Computed values

With DFT (r2SCAN), we obtain for monoclinic B5CdEuO10 [P2_1/c] (600 K) a lattice thermal conductivity within one 100 nm grain (a) of 1.8 W/(m K), a lattice thermal conductivity within one 100 nm grain (b) of 1.8 W/(m K) and a lattice thermal conductivity within one 100 nm grain (c) of 1.4 W/(m K).

With r2SCAN+U, we obtain for BaCuFeF7 [Cc] (at 300 K) a lattice thermal conductivity within one 100 nm grain (a) of 1.3 W/(m K), a lattice thermal conductivity within one 100 nm grain (b) of 1.2 W/(m K) and a lattice thermal conductivity within one 100 nm grain (c) of 1.1 W/(m K).

Calculations on matlockite-type ClFSr [P4/nmm] (300 K) with DFT (r2SCAN) yield a lattice thermal conductivity within one 100 nm grain (a) of 3.2 W/(m K), a lattice thermal conductivity within one 100 nm grain (b) of 3.2 W/(m K) and a lattice thermal conductivity within one 100 nm grain (c) of 1.7 W/(m K).

Calculations on orthorhombic O2Ta [Pbca] (300 K) with DFT (r2SCAN) yield a lattice thermal conductivity within one 100 nm grain (a) of 6.3 W/(m K), a lattice thermal conductivity within one 100 nm grain (b) of 6.5 W/(m K) and a lattice thermal conductivity within one 100 nm grain (c) of 6.7 W/(m K).

With DFT (r2SCAN), we obtain for rhombohedral In2O6SnZn [R3] (600 K) a lattice thermal conductivity within one 100 nm grain (a) of 2.7 W/(m K), a lattice thermal conductivity within one 100 nm grain (b) of 2.7 W/(m K) and a lattice thermal conductivity within one 100 nm grain (c) of 2.5 W/(m K).

Calculations on triclinic AlO4V [P-1] (300 K) with DFT (r2SCAN) yield a lattice thermal conductivity within one 100 nm grain (a) of 5.5 W/(m K), a lattice thermal conductivity within one 100 nm grain (b) of 4.8 W/(m K) and a lattice thermal conductivity within one 100 nm grain (c) of 4.1 W/(m K).

With r2SCAN+U, we obtain for LiMn4O8 [P212121] (at 600 K) a lattice thermal conductivity within one 100 nm grain (a) of 4.2 W/(m K), a lattice thermal conductivity within one 100 nm grain (b) of 4.2 W/(m K) and a lattice thermal conductivity within one 100 nm grain (c) of 4.1 W/(m K).

With r2SCAN+rVV10, we obtain for orthorhombic GaMnSe3 [Cmc2_1] (600 K) (remark: metallic, and in good metals electrons carry most of the heat; the lattice part leaves out scattering by electrons, so may be too high) a lattice thermal conductivity within one 100 nm grain (a) of 2.4 W/(m K), a lattice thermal conductivity within one 100 nm grain (b) of 0.28 W/(m K) and a lattice thermal conductivity within one 100 nm grain (c) of 1.8 W/(m K).

With DFT (r2SCAN), we obtain for rhombohedral AlCr3S8Zn2 [R-3m] (300 K) a lattice thermal conductivity within one 100 nm grain (a) of 7.6 W/(m K), a lattice thermal conductivity within one 100 nm grain (b) of 7.6 W/(m K) and a lattice thermal conductivity within one 100 nm grain (c) of 7.0 W/(m K).

Calculations on delafossite AgLuO2 (600 K) with DFT (r2SCAN) yield a lattice thermal conductivity within one 100 nm grain (a) of 3.7 W/(m K), a lattice thermal conductivity within one 100 nm grain (b) of 3.7 W/(m K) and a lattice thermal conductivity within one 100 nm grain (c) of 3.9 W/(m K).

With DFT (r2SCAN), we obtain for ZnP2S6 [C2/c] (at 300 K) a lattice thermal conductivity within one 100 nm grain (a) of 1.7 W/(m K), a lattice thermal conductivity within one 100 nm grain (b) of 1.6 W/(m K) and a lattice thermal conductivity within one 100 nm grain (c) of 2.0 W/(m K).

Calculations on monoclinic Na3NbO4 [C2/m] (300 K) with DFT (r2SCAN) yield a lattice thermal conductivity within one 100 nm grain (a) of 1.8 W/(m K), a lattice thermal conductivity within one 100 nm grain (b) of 1.5 W/(m K) and a lattice thermal conductivity within one 100 nm grain (c) of 1.8 W/(m K).

With DFT (r2SCAN), we obtain for rhombohedral AlO3Pr (300 K) a lattice thermal conductivity within one 100 nm grain (a) of 6.0 W/(m K), a lattice thermal conductivity within one 100 nm grain (b) of 6.0 W/(m K) and a lattice thermal conductivity within one 100 nm grain (c) of 8.3 W/(m K).

Calculations on monoclinic B6CaO10 [P2_1/c] (300 K) with DFT (r2SCAN) yield a lattice thermal conductivity within one 100 nm grain (a) of 1.4 W/(m K), a lattice thermal conductivity within one 100 nm grain (b) of 2.3 W/(m K) and a lattice thermal conductivity within one 100 nm grain (c) of 1.6 W/(m K).

Calculations on trigonal CN2O2Sm2 [P-3m1] (300 K) with DFT (r2SCAN) yield a lattice thermal conductivity within one 100 nm grain (a) of 7.5 W/(m K), a lattice thermal conductivity within one 100 nm grain (b) of 7.5 W/(m K) and a lattice thermal conductivity within one 100 nm grain (c) of 3.7 W/(m K).

With r2SCAN+U, we obtain for triclinic CoLu2O14S2Te2 [P-1] (600 K) a lattice thermal conductivity within one 100 nm grain (a) of 1.4 W/(m K), a lattice thermal conductivity within one 100 nm grain (b) of 0.91 W/(m K) and a lattice thermal conductivity within one 100 nm grain (c) of 0.98 W/(m K).

With r2SCAN+rVV10, we obtain for monoclinic AsMnSe4 [C2/m] (300 K) (remark: metallic, and in good metals electrons carry most of the heat; the lattice part leaves out scattering by electrons, so may be too high) a lattice thermal conductivity within one 100 nm grain (a) of 0.92 W/(m K), a lattice thermal conductivity within one 100 nm grain (b) of 9.1 W/(m K) and a lattice thermal conductivity within one 100 nm grain (c) of 8.7 W/(m K).

Calculations on trigonal BiFeO6Sb [P312] (600 K) with r2SCAN+U (remark: metallic, and in good metals electrons carry most of the heat; the lattice part leaves out scattering by electrons, so may be too high) yield a lattice thermal conductivity within one 100 nm grain (a) of 2.3 W/(m K), a lattice thermal conductivity within one 100 nm grain (b) of 2.3 W/(m K) and a lattice thermal conductivity within one 100 nm grain (c) of 1.9 W/(m K).

Calculations on monoclinic MnO6PdY2 [P2_1/c] (300 K) with r2SCAN+U yield a lattice thermal conductivity within one 100 nm grain (a) of 3.2 W/(m K), a lattice thermal conductivity within one 100 nm grain (b) of 3.7 W/(m K) and a lattice thermal conductivity within one 100 nm grain (c) of 3.0 W/(m K).

Calculations on Y3NiAlS7 [P63] (at 600 K) with DFT (r2SCAN) yield a lattice thermal conductivity within one 100 nm grain (a) of 0.84 W/(m K), a lattice thermal conductivity within one 100 nm grain (b) of 0.84 W/(m K) and a lattice thermal conductivity within one 100 nm grain (c) of 1.3 W/(m K).

Calculations on monoclinic Ag2GeIn2O6 [C2/m] (300 K) with DFT (r2SCAN) yield a lattice thermal conductivity within one 100 nm grain (a) of 5.9 W/(m K), a lattice thermal conductivity within one 100 nm grain (b) of 5.2 W/(m K) and a lattice thermal conductivity within one 100 nm grain (c) of 5.7 W/(m K).

With DFT (r2SCAN), we obtain for orthorhombic OsTe2 [Pnnm] (600 K) a lattice thermal conductivity within one 100 nm grain (a) of 8.5 W/(m K), a lattice thermal conductivity within one 100 nm grain (b) of 7.4 W/(m K) and a lattice thermal conductivity within one 100 nm grain (c) of 12 W/(m K).

With r2SCAN+U, we obtain for orthorhombic CrO4Sb [Cmmm] (600 K) a lattice thermal conductivity within one 100 nm grain (a) of 12 W/(m K), a lattice thermal conductivity within one 100 nm grain (b) of 9.8 W/(m K) and a lattice thermal conductivity within one 100 nm grain (c) of 21 W/(m K).

Calculations on MnCrSnO6 [P42nm] (at 600 K) with r2SCAN+U yield a lattice thermal conductivity within one 100 nm grain (a) of 5.8 W/(m K), a lattice thermal conductivity within one 100 nm grain (b) of 5.8 W/(m K) and a lattice thermal conductivity within one 100 nm grain (c) of 6.1 W/(m K).

Calculations on orthorhombic Ir2Si [Pnma] (600 K) with DFT (r2SCAN) (remark: metallic, and in good metals electrons carry most of the heat; by r2SCAN, their part is 16 W/(m K) at 300 K; the lattice part leaves out scattering by electrons, so may be too high) yield a lattice thermal conductivity within one 100 nm grain (a) of 2.4 W/(m K), a lattice thermal conductivity within one 100 nm grain (b) of 3.1 W/(m K) and a lattice thermal conductivity within one 100 nm grain (c) of 1.6 W/(m K).

Calculations on monoclinic CaO3P [P2_1/c] (300 K) with DFT (r2SCAN) yield a lattice thermal conductivity within one 100 nm grain (a) of 4.1 W/(m K), a lattice thermal conductivity within one 100 nm grain (b) of 1.9 W/(m K) and a lattice thermal conductivity within one 100 nm grain (c) of 3.1 W/(m K).

With DFT (r2SCAN), we obtain for CuTaS3 [Pnma] (at 600 K) a lattice thermal conductivity within one 100 nm grain (a) of 1.0 W/(m K), a lattice thermal conductivity within one 100 nm grain (b) of 4.7 W/(m K) and a lattice thermal conductivity within one 100 nm grain (c) of 1.0 W/(m K).

With r2SCAN+U, we obtain for monoclinic FeLaO6SnSr [Pc] (300 K) a lattice thermal conductivity within one 100 nm grain (a) of 2.7 W/(m K), a lattice thermal conductivity within one 100 nm grain (b) of 2.6 W/(m K) and a lattice thermal conductivity within one 100 nm grain (c) of 2.8 W/(m K).

With DFT (r2SCAN), we obtain for MgTiO3 [P-1] (at 300 K) a lattice thermal conductivity within one 100 nm grain (a) of 11 W/(m K), a lattice thermal conductivity within one 100 nm grain (b) of 9.1 W/(m K) and a lattice thermal conductivity within one 100 nm grain (c) of 5.5 W/(m K).

Calculations on orthorhombic N3PTi [Amm2] (300 K) with DFT (r2SCAN) yield a lattice thermal conductivity within one 100 nm grain (a) of 23 W/(m K), a lattice thermal conductivity within one 100 nm grain (b) of 15 W/(m K) and a lattice thermal conductivity within one 100 nm grain (c) of 7.0 W/(m K).

With DFT (r2SCAN), we obtain for orthorhombic AuGeS [Pmn2_1] (300 K) (remark: metallic, and in good metals electrons carry most of the heat; the lattice part leaves out scattering by electrons, so may be too high) a lattice thermal conductivity within one 100 nm grain (a) of 2.5 W/(m K), a lattice thermal conductivity within one 100 nm grain (b) of 1.8 W/(m K) and a lattice thermal conductivity within one 100 nm grain (c) of 2.6 W/(m K).

With DFT (r2SCAN), we obtain for orthorhombic MgO6Pt3 [Cmmm] (600 K) a lattice thermal conductivity within one 100 nm grain (a) of 7.5 W/(m K), a lattice thermal conductivity within one 100 nm grain (b) of 6.3 W/(m K) and a lattice thermal conductivity within one 100 nm grain (c) of 10 W/(m K).